formula & symmetry & system & method & remark & cleavage energy [J m-2] \\
\hline
ordered Zr$_{0.5}$Ti$_{0.5}$NCl & P2/m, no. 10 & sheet, 1 monolayer & LDA & doubtful: it includes the strain energy of another functional's geometry & 0.20 \\